Bi2 O1 Sr4 in I4mm, tetragonal by PBEsol → volume 31 Å³ per atom
Ba3SiSe2S2O in Cm by r²SCAN+D3(BJ)-ATM → volume 29 Å³ per atom
YFeSi in P4/nmm by mBEEF → volume 17 Å³ per atom
Sc1 Ti1 W4 in F-43m, cubic by r2SCAN → volume 18 Å³ per atom
Hg3 Mg2 Se3 Te2 in R3m, rhombohedral, biaxial ε_∥ = +3%, (0001) plane by PET-OMAD-S+D3(BJ) (machine-learned potential) → volume 30 Å³ per atom
Al2 Nb1 Ni1 in Pmmn, orthorhombic by PBEsol → volume 14 Å³ per atom
Cu1 O4 Zn3 in Pm-3m, cubic by r²SCAN+D3(BJ) → volume 9 Å³ per atom
Cs2ZrSe3 in Cmcm by r2SCAN → volume 38 Å³ per atom
AgNiGaAl in P4mm by MS0 → volume 14 Å³ per atom
ZrNbGe2Sb2 in P4mm by mBEEF → volume 20 Å³ per atom
Cu1 Ru2 Ta1 in Fm-3m, cubic by BEEF-vdW → volume 15 Å³ per atom
Sr4SbPBr2 in I-4m2 by LDA → volume 31 Å³ per atom